{"formula": "SnAg2F6", "sg": "P42/mnm, tetragonal", "xc": "r2SCAN", "percentage lattice strain Δa/a at 1% volume dilatation": 0.51, "relative change in cell parameter c (%) for a relative volume change of 1%": -0.01}